DFT results

Compound, Symmetry, Theory, Result
Sn2GeS4, #11, r2SCAN+rVV10, density ρ 4.22 g/cm3
Au8InSi2, C2/m, r2SCAN, ε2^inter(0.5 eV) 80; ε2^inter(0.75 eV) 70; ε2^inter(1 eV) 57; ε2^inter(1.25 eV) 41; ε2^inter(1.5 eV) 31; ε2^inter(2 eV) 21